First-principles data

Formula  Method  Remark  Base-10 logarithm of the doping limit per cm³
WS2, doped with 10^19.8 cm⁻³ Ta, grown at 1100 °C with anion share 0.3  Ours   (r2SCAN)  in holes, at the solubility limit  20.82
SiGe alloy (Ge fraction: 20%, dopant: Ga, doping level: 10^19.15/cm³, growth temperature: 900 °C)  VASP (PBEsol with hybrid band edges)  in holes, at the solubility limit  19.80